Calculated properties

At the HSE level, a Cl atom occupying a C lattice site paired with a Si-on-C antisite defect in 4H-carborundum (4H polytype, charge +2, spin 1/2, on the hexagonal site of C and the quasi-cubic site of C, about Cs symmetry, nucleus: Cl with 4 Si at 2.23 to 2.54 Å, part of the defect, 2.54 Å from the atom with the most spin) shows a quadrupole coupling eQVzz/h of ³⁵Cl of 9.93 MHz, a field-gradient asymmetry η of 0.34, a net spin on the atom (in its Voronoi cell) of 0.020 electrons, a net s spin on the atom (in its PAW sphere) of 0.007 electrons, a net p spin on the atom (in its PAW sphere) of 0.004 electrons and a net d spin on the atom (in its PAW sphere) of 0.002 electrons.